DFT results

Compound & Symmetry & System & Method & Remark & Result \\
\hline
CaAu5Si2 & Immm & - & r²SCAN+SOC & doubtful: it includes the strain energy of another functional's geometry & E_f -0.34 eV per atom \\
wolframite-type NiMoO4 & No. 13 & - & PET-OMat-S (machine-learned potential) & - & volume per atom 10.9 Å^3/atom \\
Bi2SbS2 & No. 12 & - & PBEsol & - & density of states N(E) averaged over approximately EF ± 0.2 eV 0.092 states/eV per atom \\
Co7Ag & P-6m2 & -1.2% uniaxial strain along [11-20] & EAM (force field) & - & ΔE vs. the undeformed cell 0.749 meV/atom; axial stress under uniaxial loading (tensile positive) -1.731 GPa \\
Hf6TiMnPd4 & No. 107 & [110]–[001] shear strain: +1.5% & r2SCAN & not the ground state; doubtful & density of states N(E) averaged over approximately EF ± 0.4 eV 0.689 states/eV per atom; spin polarization near the Fermi level 6.28 %; highest spin magnetic moment among all atomic sites 3.670 μB \\
Mn2FePtNi8 & No. 8 & - & r2SCAN & - & magnetic moment per atom 1.36 Bohr magnetons per atom \\
Co2Ag2Cu3 & No. 8 & - & HSE06 & doubtful & E_f 0.09 eV per atom \\
NaBaZnBi & No. 216 & - & MACE-MPA-0 (machine-learned potential) & - & volume per atom 33.1 Å^3/atom \\
H6InGaN2F6 & Cm & +2% biaxial strain in the (001) plane & PBEsol & - & electron effective mass 0.56 m₀ \\
DyCuOSe & P4/nmm & -0.75% biaxial strain in the (100) plane & PBEsol & - & volume per atom 15.7 Å^3/atom \\
Mg2CdS2Te & Cmc21 & on the lattice of Mg2ZnS2Te & r2SCAN & - & calculated bandgap 2.95 eV \\
Ge6Si5C3 & No. 8 & [001] axis strained by +2%, remaining dimensions unchanged & PBEsol & - & density of states N(E) averaged over approximately EF ± 0.4 eV 0.107 states/eV per atom; ΔE vs. the undeformed cell 3.528 meV/atom; axial stress under uniaxial loading (tensile positive) 3.623 GPa \\